Computed values

HSE06 on r2SCAN geometries gives an H atom (neighbours Zn at 1.64 Å (which has 3 O), In at 2.07 Å (4 O); nearest O at 2.56 and 2.57 Å) at interstitial H (charge -1; as H on metal; nearest metals Zn at 1.6 Å, In at 2.1 Å, In at 2.6 Å, In at 3.0 Å and In at 3.4 Å) in amorphous multicomponent oxide with In, Ga and Zn cations in a mole ratio of 2:1:2 (remark: such values missed their lab check, which had only other elements; a learned potential made the glass; usually not the lowest form at this charge) an electric quadrupole coupling constant C_Q of the ²H nucleus of 0.040 MHz and a ηQ of 0.72. HSE06 on r2SCAN geometries gives an H atom (neighbours Zn at 1.75 Å (which has 3 O), Zn at 1.76 Å (3 O), Zn at 2.00 Å (2 O); nearest O at 2.79 and 2.86 Å) at an O vacancy holding one H (charge -1; as H on metal; the missing O was bonded to 1 In and 3 Zn; nearest metals Zn at 1.7 Å, Zn at 1.9 Å, Zn at 2.0 Å, In at 2.4 Å and Zn at 3.6 Å) in amorphous multicomponent oxide with In, Ga and Zn cations in a mole ratio of 1:1:4 (remark: such values missed their lab check, which had only other elements; a learned potential made the glass; it may ionize in a larger cell; metals trap two of the electrons, and in HSE06 such forms are almost never as stable as charge +1; includes a lasting rearrangement of the glass) an electric quadrupole coupling constant C_Q of the ²H nucleus of -0.034 MHz and a ηQ of 0.74. HSE06 on r2SCAN geometries predicts that an H atom (of a hydroxyl; nearest O at 0.981 and 1.69 Å; its O has Ga at 1.96 Å (which has 5 O), Zn at 2.11 Å (5 O)) at interstitial H (charge -1; as a hydroxyl; nearest metals Ga at 2.5 Å, Zn at 2.7 Å, Ga at 2.8 Å, Zn at 2.9 Å and In at 2.9 Å) in amorphous multicomponent oxide with In, Ga and Zn cations in a mole ratio of 1:3:6 (remark: such values missed their lab check, which had only other elements; a learned potential made the glass; metals trap two of the electrons, and in HSE06 such forms are almost never as stable as charge +1; includes a lasting rearrangement of the glass) has an electric quadrupole coupling constant C_Q of the ²H nucleus of 0.238 MHz and a ηQ of 0.04. HSE06 on r2SCAN geometries predicts that an H atom (neighbours Zn at 1.72 Å (which has 3 O), Zn at 1.73 Å (3 O), In at 2.36 Å (5 O); nearest O at 2.63 and 2.69 Å) at an O vacancy holding two H (charge 0; as two H on metals; the missing O was bonded to 1 In, 1 Ga and 2 Zn; nearest metals Zn at 1.9 Å, Zn at 2.0 Å, In at 2.2 Å, Ga at 2.3 Å and Ga at 3.6 Å) in amorphous multicomponent oxide with In, Ga and Zn cations in a mole ratio of 1:4:1 (remark: such values missed their lab check, which had only other elements; a learned potential made the glass; includes a lasting rearrangement of the glass) has an electric quadrupole coupling constant C_Q of the ²H nucleus of -0.042 MHz and a ηQ of 0.53. r²SCAN predicts that an H atom (neighbours Zn at 1.93 Å (which has 3 O), In at 1.97 Å (5 O), In at 2.04 Å (5 O); nearest O at 2.60 and 2.76 Å) at an O vacancy holding one H (charge +1; as H on metal; the missing O was bonded to 3 In and 1 Zn; nearest metals Zn at 2.0 Å, In at 2.1 Å, In at 2.2 Å, In at 2.8 Å and In at 3.5 Å) in amorphous In-Zn oxide (In:Zn = 2:1) (remark: such values missed their lab check, which had only other elements; a learned potential made the glass) has an electric quadrupole coupling constant C_Q of the ²H nucleus of -0.034 MHz and a ηQ of 0.87. LAK on r2SCAN geometries gives an H atom (neighbours Ga at 1.77 Å (which has 4 O), Ga at 1.79 Å (4 O); nearest O at 2.60 and 2.70 Å) at an O vacancy holding one H (charge +1; as H on metal; the missing O was bonded to 1 In and 2 Ga; nearest metals Ga at 1.8 Å, Ga at 2.0 Å, In at 2.6 Å, In at 3.3 Å and In at 3.3 Å) in a-InGaO (In:Ga = 2:1) (remark: such values missed their lab check, which had only other elements; a learned potential made the glass) an electric quadrupole coupling constant C_Q of the ²H nucleus of 0.070 MHz and a ηQ of 0.09. HSE06 on r2SCAN geometries gives an H atom (neighbours Ga at 1.66 Å (which has 4 O), Ga at 1.89 Å (4 O); nearest O at 2.37 and 2.38 Å) at interstitial H (charge -1; as H on metal; nearest metals Ga at 1.7 Å, Ga at 1.9 Å, Ga at 2.8 Å, Ga at 3.2 Å and Ga at 3.3 Å) in Ga₂O₃ in the amorphous phase (remark: such values missed their lab check, which had only other elements; a learned potential made the glass; usually not the lowest form at this charge) an electric quadrupole coupling constant C_Q of the ²H nucleus of 0.043 MHz and a ηQ of 0.70. HSE06 on r2SCAN geometries gives an H atom (of a hydroxyl; nearest O at 0.973 and 2.08 Å; its O has Ga at 1.83 Å (which has 4 O), Ga at 2.06 Å (5 O)) at interstitial H (charge +1; as a hydroxyl; nearest metals Ga at 2.4 Å, Zn at 2.6 Å, Ga at 2.6 Å, Zn at 3.1 Å and Ga at 3.1 Å) in a-GaZnO (Ga:Zn = 5:1) (remark: such values missed their lab check, which had only other elements; a learned potential made the glass; includes a lasting rearrangement of the glass) an electric quadrupole coupling constant C_Q of the ²H nucleus of 0.273 MHz and a ηQ of 0.10. LAK on r2SCAN geometries gives an H atom (neighbours Zn at 1.66 Å (which has 3 O), Zn at 1.81 Å (3 O); nearest O at 2.61 and 2.87 Å) at an O vacancy holding one H (charge +1; as H on metal; the missing O was bonded to 1 In and 2 Zn; nearest metals Zn at 1.9 Å, Zn at 1.9 Å, In at 2.8 Å, Ga at 3.2 Å and Ga at 3.4 Å) in amorphous multicomponent oxide with In, Ga and Zn cations in a mole ratio of 1:1:2 (remark: such values missed their lab check, which had only other elements; a learned potential made the glass; the sign means little, as η is near 1) an electric quadrupole coupling constant C_Q of the ²H nucleus of 0.039 MHz and a ηQ of 0.89. r²SCAN gives an H atom (neighbours In at 1.92 Å (which has 5 O), In at 2.04 Å (5 O); nearest O at 2.55 and 2.70 Å) at interstitial H (charge -1; as H on metal; nearest metals In at 1.9 Å, In at 2.0 Å, Zn at 2.8 Å, In at 2.9 Å and Zn at 3.1 Å) in amorphous In-Zn oxide (In:Zn = 1:2) (remark: such values missed their lab check, which had only other elements; a learned potential made the glass; usually not the lowest form at this charge; the sign means little, as η is near 1) an electric quadrupole coupling constant C_Q of the ²H nucleus of -0.028 MHz and a ηQ of 0.95. LAK on r2SCAN geometries gives an H atom (neighbours In at 1.88 Å (which has 4 O), In at 1.98 Å (5 O); nearest O at 2.46 and 2.53 Å) at interstitial H (charge -1; as H on metal; nearest metals In at 1.9 Å, In at 2.0 Å, In at 2.6 Å, In at 3.2 Å and In at 3.5 Å) in a-InZnO (In:Zn = 1:1) (remark: such values missed their lab check, which had only other elements; a learned potential made the glass; usually not the lowest form at this charge) an electric quadrupole coupling constant C_Q of the ²H nucleus of 0.038 MHz and a ηQ of 0.59. LAK on r2SCAN geometries predicts that an H atom (of a hydroxyl; nearest O at 1.033 and 1.46 Å; its O has Ga at 1.99 Å (which has 3 O), Zn at 2.01 Å (4 O), Zn at 2.08 Å (4 O)) at interstitial H (charge -1; as a hydroxyl; nearest metals Ga at 2.4 Å, Zn at 2.5 Å, Zn at 2.5 Å, Zn at 2.7 Å and Zn at 2.7 Å) in a-GaZnO (Ga:Zn = 1:2) (remark: such values missed their lab check, which had only other elements; a learned potential made the glass; metals trap two of the electrons, and in HSE06 such forms are almost never as stable as charge +1; includes a lasting rearrangement of the glass) has an electric quadrupole coupling constant C_Q of the ²H nucleus of 0.125 MHz and a ηQ of 0.10. r²SCAN predicts that an H atom (of a hydroxyl; nearest O at 0.975 and 2.20 Å; its O has Zn at 1.94 Å (which has 4 O), Zn at 2.02 Å (4 O), Zn at 2.12 Å (4 O)) at an O vacancy holding two H (charge +2; as one H on metal and a hydroxyl; the missing O was bonded to 1 Ga and 3 Zn; nearest metals Ga at 1.7 Å, Zn at 2.1 Å, Zn at 2.1 Å, Zn at 2.3 Å and Zn at 3.4 Å) in a-GaZnO (Ga:Zn = 1:5) (remark: such values missed their lab check, which had only other elements; a learned potential made the glass) has an electric quadrupole coupling constant C_Q of the ²H nucleus of 0.269 MHz and a ηQ of 0.04.